Formula & Case & Method & Remark & Result \\
\hline
sapphire (Al$_2$O$_3$) & Ca–Mg defect pair (Ca$_\text{Al}$–Mg$_\text{Al}$), charge -1, spin 1/2, about C1 symmetry, nucleus: Al with 6 O at 1.82 to 1.98 Å, 1.92 Å from the atom with the most spin & DD-PBE0 on HSE06 geometries & - & quadrupole coupling eQVzz/h of ²⁷Al 3.86 MHz; net spin on the atom (in its Voronoi cell) -0.009 electrons \\
AlN & S–Zr defect pair (S$_\text{N}$–Zr$_\text{Al}$), charge -1, spin 1/2, about C1 symmetry, nucleus: Al with 4 N at 1.83 to 1.91 Å, 3.12 Å from the atom with the most spin & hybrid DFT (HSE06) & the ground state is unsure & quadrupole coupling eQVzz/h of ²⁷Al -5.34 MHz; field-gradient asymmetry η 0.58; net spin on the atom (in its Voronoi cell) 0.001 electrons; net s spin on the atom (in its PAW sphere) 0.001 electrons; net p spin on the atom (in its PAW sphere) 0.001 electrons \\